DFT results

Task: estimate the HSE06 ΔSCF on r2SCAN+rVV10 geometries result for a surface Hf atom (bonded to 5 O and N, and to N of the adsorbate; 1.2 Å below the adsorbate-free surface's top heavy atom) beside intact adsorbed N2H4 on aminated (001) surface of monoclinic HfO2 with 3.8 bridging NH2 and 3.8 bridging OH groups per nm² (coverage 0.95 per nm²) (remark: its lab check passed, but had no case like this; the surface is metastable, as it has a lower form; less sure for a transition metal in a compound).
Answer: core-level Hf 4f7/2 binding-energy shift (relative to the substrate's own line) -0.20 eV